Computed values

DFT-PBEsol run on HfO2 with the tetragonal P42/nmc structure, in-plane cell vectors of the polar phase's (011) plane scaled by +3% biaxial strain, own orientation of lowest energy (remark: the same calculation in r2SCAN+rVV10 missed its lab check; the tetragonal cell is distorted, and is tetragonal only on average) finished: direction-averaged clamped-strain static permittivity = 26.3, static permittivity normal to the film at fixed strain, with its fourfold axis in the film's plane = 33.1, lowest principal static κ at fixed strain = 19.6, intermediate principal static dielectric constant at constant strain = 26.1, largest eigenvalue of the static dielectric tensor at fixed strain = 33.1
DFT (LDA) run on TiO2 (anatase, 8 f.u.) with Ti partially replaced by 1 Ga and 1 Ta, lowest-energy arrangement identified, zero stress, space group P-42m, ideal anatase setting with a ≤ b, monodomain, clamped (constant-strain) response at 0 K (remark: the same calculation in r2SCAN+rVV10 missed its lab check) finished: mean zero-frequency dielectric permittivity ε(0) = 36.2, a-axis static dielectric constant = 42.9, static dielectric constant along b = 42.9, εc(0) = 22.9
DFT-PBEsol run on oxygen-deficient Sc-doped rutile TiO2 (2 Ti-site Sc and 1 O vacancy in 8 f.u.), minimum-energy arrangement among those tried, cell and ions relaxed to zero stress, Imm2, a ≤ b along the undistorted rutile axes, single-domain state, fixed cell, 0 K (remark: the same calculation in r2SCAN+rVV10 missed its lab check; undoped rutile TiO2 comes out much too soft) finished: mean zero-frequency dielectric permittivity ε(0) = 40.0, a-axis static dielectric constant = 39.3, static dielectric constant along b = 39.3, εc(0) = 41.3
DFT (LDA) run on polar orthorhombic (Pca21) Hf0.5Zr0.5O2 with Ge on 6.25% of the cation sites, (001) film, -3% epitaxial strain, one Hf15Zr15Ge2O64 SQS supercell (remark: not checked against measurements) finished: direction-averaged clamped-strain static permittivity = 21.0, out-of-plane static dielectric constant at fixed strain = 22.5, ε∞ (mean) = 5.35, static k value along the long a-axis at fixed strain = 18.6, b-axis static k value at fixed strain = 21.9, clamped static relative permittivity along the polar axis c = 22.5
DFT-PBEsol run on polar orthorhombic (Pca21) Hf0.5Zr0.5O2 with Ga on 12.5% of the cation sites and compensating vacancies on 3.12% of the O sites, (111) film at 0% biaxial strain, one quasi-random Hf14Zr14Ga4O62 cell (remark: not checked against measurements) finished: direction-averaged clamped-strain static permittivity = 25.4, out-of-plane static dielectric constant at fixed strain = 27.4, ε∞ (mean) = 5.15, static k value along the long a-axis at fixed strain = 20.9, b-axis static k value at fixed strain = 25.9, clamped static relative permittivity along the polar axis c = 29.4
DFT-PBEsol run on 12.5 cat.% Gd + 6.25 cat.% Ti co-doped tetragonal Hf0.5Zr0.5O2 (P42/nmc) with compensating O vacancies on 3.12% of O sites, zero pressure, one Hf13Zr13Gd4Ti2O62 SQS (remark: the same calculation in r2SCAN+rVV10 missed its lab check; the tetragonal cell is distorted, and is tetragonal only on average) finished: direction-averaged clamped-strain static permittivity = 34.0, lowest principal static κ at fixed strain = 22.9, intermediate principal static dielectric constant at constant strain = 36.7, largest eigenvalue of the static dielectric tensor at fixed strain = 42.3
DFT-r2SCAN run on m-ZrO2 (P21/c), in-plane cell vectors of the polar phase's (001) plane scaled by -2% biaxial strain, own orientation of lowest energy (remark: not checked against measurements) finished: direction-averaged clamped-strain static permittivity = 19.1, out-of-plane static permittivity at fixed strain, long axis along the film normal and twofold axis in plane = 16.2, ε∞ (mean) = 4.89, lowest principal static κ at fixed strain = 15.9, intermediate principal static dielectric constant at constant strain = 20.3, largest eigenvalue of the static dielectric tensor at fixed strain = 21.2
r2SCAN+rVV10 with PBEsol's Born charges and ε∞ run on rutile TiO2 with 2 B for Ti and 1 O vacancy in 16 formula units, lowest arrangement found, stress-free, space group P1, the ideal rutile cell's axes a ≤ b, single domain at 0 K and fixed strain (remark: this method missed its lab check; the cell is polar, so this may be a frozen ferroelectric's response; undoped rutile TiO2 comes out much too soft) finished: mean zero-frequency dielectric permittivity ε(0) = 79.1, a-axis static dielectric constant = 72.5, static dielectric constant along b = 81.7, εc(0) = 82.9
DFT-PBEsol run on anatase TiO2 with 1 Sr for Ti and 1 O vacancy in 16 formula units, lowest arrangement found, stress-free, space group Pm, the ideal anatase cell's axes a ≤ b, single domain at 0 K and fixed strain (remark: the same calculation in r2SCAN+rVV10 missed its lab check; the cell is polar, so this may be a frozen ferroelectric's response) finished: mean zero-frequency dielectric permittivity ε(0) = 46.6, a-axis static dielectric constant = 40.4, static dielectric constant along b = 75.0, εc(0) = 24.3
DFT-r2SCAN run on P21/c Hf0.5Zr0.5O2 with 6.25% of the cations replaced by Eu, charge-balanced by O vacancies at 1.56% site concentration, zero pressure, one Hf15Zr15Eu2O63 SQS finished: direction-averaged clamped-strain static permittivity = 18.8, lowest principal static κ at fixed strain = 15.7, intermediate principal static dielectric constant at constant strain = 19.6, largest eigenvalue of the static dielectric tensor at fixed strain = 21.1
r2SCAN+rVV10 run on polar orthorhombic (Pca21) Hf0.5Zr0.5O2 with Ce on 6.25% of the cation sites, (111) film at +3% biaxial strain, one quasi-random Hf15Zr15Ce2O64 cell (remark: not checked against measurements) finished: direction-averaged clamped-strain static permittivity = 29.4, out-of-plane static dielectric constant at fixed strain = 27.8, ε∞ (mean) = 5.01, static k value along the long a-axis at fixed strain = 22.6, b-axis static k value at fixed strain = 31.5, clamped static relative permittivity along the polar axis c = 34.1
r2SCAN+rVV10 with PBEsol's Born charges and ε∞ run on Ruddlesden-Popper Sr5Ti4O13, (001) film at -0.5% biaxial strain, space group Ccce, the ideal Ruddlesden-Popper cell's axes a ≤ b, single domain at 0 K and fixed strain (remark: this method missed its lab check) finished: mean zero-frequency dielectric permittivity ε(0) = 166, static dielectric constant perpendicular to the film = 52.2, a-axis static dielectric constant = 223, static dielectric constant along b = 223, εc(0) = 52.2
r2SCAN+rVV10 with PBEsol's Born charges and ε∞ run on (101)-oriented TiO2/SnO2 superlattice in the rutile structure, 1 and 1 cation planes in turn, stress-free, space group Pc, the ideal rutile cell's axes, single domain at 0 K and fixed strain (remark: this method missed its lab check; the cell is polar, so this may be a frozen ferroelectric's response; undoped rutile TiO2 comes out much too soft) finished: mean zero-frequency dielectric permittivity ε(0) = 43.7, static k value (out of plane) = 22.9, a-axis static dielectric constant = 43.2, static dielectric constant along b = 58.1, εc(0) = 29.8
DFT (LDA) run on polar orthorhombic (Pca21) ZrO2 with Nb on 6.25% of the cation sites and N on 3.12% of the anion sites, stress-free, one quasi-random Zr30Nb2O62N2 cell finished: direction-averaged clamped-strain static permittivity = 25.7, static k value along the long a-axis at fixed strain = 21.8, b-axis static k value at fixed strain = 28.0, clamped static relative permittivity along the polar axis c = 27.4
DFT-PBEsol run on ZrO2:(Gd,Ta) in the polar Pca2₁ phase, on 12.5% and 12.5% of cation sites respectively, zero pressure, one Zr24Gd4Ta4O64 SQS finished: direction-averaged clamped-strain static permittivity = 28.0, static k value along the long a-axis at fixed strain = 23.6, b-axis static k value at fixed strain = 31.0, clamped static relative permittivity along the polar axis c = 29.4
DFT-PBEsol run on cerium-doped tetragonal-phase Hf0.5Zr0.5O2 (P42/nmc), doping level 37.5% of cation sites, zero pressure, one Ce12Hf10Zr10O64 SQS (remark: the same calculation in r2SCAN+rVV10 missed its lab check) finished: direction-averaged clamped-strain static permittivity = 45.1, lowest principal static κ at fixed strain = 30.2, intermediate principal static dielectric constant at constant strain = 42.0, largest eigenvalue of the static dielectric tensor at fixed strain = 63.0